First-principles data

When ZnSc2Se [Cmcm, #63] is calculated with r²SCAN, the theoretical band gap is 0.00 eV.
We ran r²SCAN on BaSrCd2Bi2H2 [P21/m] (2 + 2 superlattice) (remark: doubtful) and found that its extinction coefficient at 589 nm is 1.222.
We ran PET-MAD-S 1.6 (machine-learned potential) on Zr2CN [Pmmm, #47] (superlattice, 3/3 stacking) and found that its volume is 12.7 Å³ per atom.
When Pb3Fe2Mn4Ge3 [Pmma, #51] (superlattice, 2/2 stacking) is calculated with PET-OMat-S (machine-learned potential), the bulk modulus is 101 GPa.
When Zn2SeS [P4/mmm] (3 + 3 superlattice) is calculated with v2-sregTM, the density of states within about 0.4 eV of the Fermi level is 0.218 states/eV per atom.
When Ta2YLaO8 [P2, #3] (superlattice, 1/1 stacking) is calculated with PBEsol, the formation energy is -3.32 eV per atom.
When IrHfSi [Pnma, #62] is calculated with PET-OMAD-S (machine-learned potential), the bulk modulus is 202 GPa.
When HgCdC2N4 [R-3m, #166] (superlattice, 2/2 stacking) is calculated with PBEsol, the formation energy is 0.28 eV per atom.
We ran PBEsol on AlNiCoTa [F-43m, #216] (superlattice, 1/1 stacking) and found that its volume is 12.8 Å³ per atom.
When CoRu2MgC [P4/mmm, #123] is calculated with LDA, the density of states within about 0.4 eV of the Fermi level is 1.006 states/eV per atom.
When an isolated sheet of Bi2Pb2S5 (double layer, interlayer rotation 180°, S over a subsurface S site) is calculated with rev-vdW-DF2, the ionization energy is 6.23 eV.
We ran PBEsol on L12 Cu3Pt and found that its lattice constant a is 3.669 Å, its density is 12.96 g/cm³, its mean distance to the nearest neighbour is 2.595 Å and its mean distance from Cu to its 12 nearest neighbours is 2.595 Å. In experiments on Cu3Pt (Pm-3m), a = 3.717 Å (cubic).